{"compound": "rhombohedral Ge3Si3N8", "space_group": "No. 146", "system": "Sb_Ge defect, 1/6 substitution", "method": "DFT-LDA", "total magnetization of the cell [Bohr magnetons]": 0.912, "largest on-site spin moment [Bohr magnetons]": 0.162}
{"compound": "trigonal Al3As2Sb", "space_group": "No. 156", "method": "HSE06@PBE", "computed VBM–CBM gap [eV]": 1.26}
{"compound": "rhombohedral tantalum niobium carbide TaNbC2", "space_group": "No. 166", "system": "(11-20) surface plane, thickness t = 9.4 Å", "method": "r2SCAN meta-GGA", "mean nearest-neighbour (NN) spacing [angstrom]": 2.155, "separation of the film's two opposite outermost atomic planes [angstrom]": 7.893, "separation of the closest pair of atoms [angstrom]": 2.075}
{"compound": "In3AsSb2", "space_group": "P-3m1", "method": "DFT (PBEsol)", "mean density of states in a window of roughly ±0.2 eV centred on E_F [states/eV per atom]": 0.548}
{"compound": "alpha-quartz SiO2", "space_group": "No. 154", "system": "(0001) surface plane, thickness t = 5.5 Å", "method": "DFT (PBEsol)", "separation of the film's two opposite outermost atomic planes [angstrom]": 4.515}
{"compound": "B1 LiH", "system": "Pb_Li defect, 1/27 substitution", "method": "DFT (PBE)", "remark": "doubtful", "total magnetization of the cell [Bohr magnetons]": 0.000, "largest on-site spin moment [Bohr magnetons]": 0.000}
{"compound": "orthorhombic hafnium zirconium oxide HfZrO4", "space_group": "No. 59", "method": "HSE06@PBE", "computed VBM–CBM gap [eV]": 6.21}
{"compound": "orthorhombic BaZnOS", "space_group": "No. 63", "method": "MACE-MPA-0 (machine-learned potential)", "Hill shear modulus [GPa]": 34.79, "Young's modulus E in the Hill approximation [GPa]": 87.75}
{"compound": "tetragonal iron silicide Fe2Si", "space_group": "No. 139", "system": "(001) surface plane, thickness t = 4.4 Å", "method": "r2SCAN meta-GGA", "work function φ [eV]": 4.55}
{"compound": "rhombohedral intermetallic NbMn", "space_group": "No. 166", "system": "(10-10) surface plane, thickness t = 6.0 Å", "method": "DFT (PBE)", "remark": "doubtful", "specific surface energy [J/m2]": 2.05}
{"compound": "tetragonal intermetallic Al2Rh", "space_group": "No. 123", "method": "DFT (PBEsol)", "mean density of states in a window of roughly ±0.4 eV centred on E_F [states/eV per atom]": 0.382}
{"compound": "orthorhombic Y3Sb2P", "space_group": "No. 71", "method": "DFT (PBEsol)", "mean interatomic distance between phosphorus and its 6 nearest neighbouring atoms [angstrom]": 2.881}